With LDA, we obtain for SnSiO4 [I41md] (on the lattice of SiGeO4) a calculated band-gap energy of 4.21 eV.

Calculations on TiCoGe [P-62m] ((11-20) biaxial strain, ε = +1.2%) with PBE (remark: doubtful) yield an average in-plane stress (σxx + σyy)/2 (tensile > 0) of 3.391 GPa.

With PBEsol, we obtain for Al3Ta3N8 [Pm] ((001) biaxial strain, ε = +0.75%) a maximum first-shell bond length around nitrogen of 2.184 angstrom and an ε⊥ (normal to the (001) plane) of -0.716 %.

Calculations on InScO3 [R3m] (on the lattice of InAlO3) with PBEsol (remark: without LO-TO splitting) yield a highest optical phonon frequency at Γ of 788 cm^-1.

With PET-OMAD-S (machine-learned potential), we obtain for BaPbZr2O6 [Amm2] (at 12 GPa) a mean atomic volume of 13.5 Å³ per atom.

With HSE06@PBE, we obtain for SnGe2O6 [C2] a calculated Eg (direct) of 4.483 eV.

Calculations on NiSi2 [Fm-3m] (-1.5% biaxial strain in the (001) plane) with PET-MAD-S 1.6 (machine-learned potential) yield a lowest ω_opt(Γ) (< 0 if imaginary) of 312.2 cm^-1.

With rSCAN, we obtain for PdTe2 [P-3m1] (at 6 GPa) a DOS within ~0.2 eV of EF of 0.463 states/eV per atom.

With HSE06@PBE, we obtain for an ultrathin sheet of Ga6Se5S (remark: doubtful) a conduction band minimum below the vacuum level of 3.49 eV.

Calculations on Ba2SrZr3O9 [Cmmm] (at 5 GPa) with PBEsol yield a calculated Eg (direct) of 3.427 eV.

With r²SCAN, we obtain for monoclinic sodium hydroxide ((010) biaxial strain, ε = +0.75%) (remark: doubtful) a harmonic average of the effective mass of holes over crystal directions of 1.458 m_e.

With PBEsol, we obtain for PbCdSSe [R3m] a mean atomic volume of 30.7 Å³ per atom.